Simulation summary

VMo<sub>2</sub>S<sub>4</sub> in C2/m was studied in DFT-r2SCAN (remark: not the ground state), where its formation energy equals -1.0 eV/atom.

Sr2ZnO2I2 in C2/m was studied in DFT-r2SCAN, where its harmonic average of the effective mass of holes over crystal directions equals 1.092 m_0.

Within PET-OMAD-S (machine-learned potential), CaY<sub>3</sub>Pt<sub>4</sub>Mg<sub>2</sub> in C2 is found to have a G<sub>H</sub> of 34.66 GPa, an aggregate Young's modulus Y (VRH) of 92.56 GPa, a ν<sub>H</sub> of 0.335, a longitudinal wave velocity of the polycrystalline aggregate of 3.951 km s⁻¹, a transverse acoustic velocity v<sub>T</sub> in polycrystalline form of 1.967 km s⁻¹ and a Debye temperature from elastic constants of 238.0 K.

Within LC-ωPBE, Cd3WN4 in I-42m is found to have a calculated band gap of 7.2 eV.

HfAg<sub>2</sub>Au in I4/mmm was studied in DFT-r2SCAN, where its Debye temperature from elastic constants equals 214.8 K.

AgInSn in P6<sub>3</sub>mc was studied in DFT-r2SCAN, where its average volume per atom equals 24 Å³/atom.

Within DFT-PBEsol, Ba<sub>2</sub>AlAu in Amm2 is found to have a density of states within about 0.2 eV of the Fermi energy of 0.764 states/eV per atom, a mean Fermi velocity ⟨v<sub>F</sub>⟩ of 3.023 10⁵ m/s, a G<sub>H</sub> of 7.15 GPa, an aggregate Young's modulus Y (VRH) of 19.84 GPa, a Drude plasma energy ħω_p averaged over directions of 2.465 eV and a directionally averaged resistivity–mean free path product of 26.98 10⁻¹⁶ Ω m².

Within PET-OMAD-S (machine-learned potential), MgTiGa<sub>2</sub> in P4/mmm (ε_[001] = +1.6%, uniaxial) (remark: without LO-TO splitting) is found to have a highest Γ-point phonon frequency of 309 1/cm.

Heusler HfPd<sub>2</sub>Sn in Fm-3m ((001) plane strained biaxially by +1.6%, remaining dimensions unchanged) was studied in DFT-r2SCAN, where its density of states within about 0.2 eV of the Fermi energy equals 0.383 states/eV per atom, its mean Fermi velocity ⟨v<sub>F</sub>⟩ equals 5.541 10⁵ m/s, its strain energy E<sub>s</sub> equals 8.605 meV atom⁻¹ and its mean in-plane normal stress in the tension-positive convention equals 4.706 GPa.

RbKZrF<sub>6</sub> in P312 was studied in DFT-PBEsol, where its wavenumber of the lowest-lying optical phonon at the Brillouin zone centre (negative if imaginary) equals 26.51 1/cm, its average ε<sub>∞</sub> equals 1.925, its long-wavelength refractive index n<sub>∞</sub> averaged over polarisation directions equals 1.387 and its extraordinary minus ordinary refractive index equals -0.030.

Within MS1, BiSb3O8 in C2 (+1% biaxial strain in the (001) plane) is found to have an average volume per atom of 13 Å³/atom.

Ag<sub>2</sub>HgGeSe<sub>4</sub> in I-4 was studied in DFT-HSE06, where its calculated band gap equals 0.8 eV.